Pd4Co12N3 [I4/mmm] / r²SCAN / site magnetic moment (max.) 1.98 μ_B / magnetisation μ_0M 1.27 T / magnitude of the spin polarization at the Fermi level 90 % / energy change from FM to the most stable non-FM ordering 62 meV per magnetic atom
BiInBa [P3m1] / r2SCAN+rVV10 / ρ 6.87 g/cm^3 / ΔE vs. competing phases 48 meV atom⁻¹ / cohesive energy of the solid 3.24 eV/atom
HfNbCu2 [R3m] / r²SCAN / atomic volume 15.5 Å³ per atom
Ba3Ni2SeO9 [P3m1] / r2SCAN+U / modulus of rigidity 48 GPa / Young's modulus of elasticity 125 GPa
Bi3RhZrIr3O14 [R-3m] / r²SCAN (remark: the magnetic order is undecided) / site magnetic moment (max.) 0.09 μ_B / magnetisation μ_0M 0.03 T / magnitude of the spin polarization at the Fermi level 8 % / energy change from FM to the most stable non-FM ordering 1.6 meV per magnetic atom
SrWBS5 [Cmme] / r²SCAN / total magnetic moment per atom 0.00 Bohr magnetons per atom
IrRhMn [P4/mmm] / r²SCAN / ρ 14.17 g/cm^3 / ΔE vs. competing phases 21 meV atom⁻¹ / cohesive energy of the solid 5.56 eV/atom / density of states at the Fermi energy 0.91 per eV per atom
CrMo2Si2 [P4/mbm] / PBEsol / modulus of rigidity 108 GPa / Young's modulus of elasticity 276 GPa
FeRbSiO4 [P63], start: r²SCAN / DFT (r2SCAN) / band gap of the r2SCAN starting point for G0W0 2.77 eV
HfScSi [Amm2] / r²SCAN / theoretical energy gap 0.00 eV
CoMn5Ge2 [Amm2] / r²SCAN / ρ 7.22 g/cm^3 / ΔE vs. competing phases 62 meV atom⁻¹ / cohesive energy of the solid 3.72 eV/atom / density of states at the Fermi energy 0.40 per eV per atom
AgGa4P3Se2 [P2] / r2SCAN+rVV10 / E_f -0.50 eV/atom
ordered AgIn0.5Al0.5O2 [P312] / r²SCAN / total magnetic moment per atom 0.00 Bohr magnetons per atom
NiCo3 [I4/mmm], double counting: fixed, bands: r2scan, kelvin: 600 / r2SCAN+DMFT at 600 K with a fixed double counting, paramagnetic / energy gap from paramagnetic DMFT 0.0 eV
Fe2TaAs3 [P63/mcm] / r2SCAN+rVV10 / ρ 8.81 g/cm^3 / ΔE vs. competing phases 146 meV atom⁻¹ / cohesive energy of the solid 4.75 eV/atom / density of states at the Fermi energy 0.38 per eV per atom
ordered In0.5Ga1.5S3 [P-31m] / r2SCAN+rVV10 / E_f -0.62 eV/atom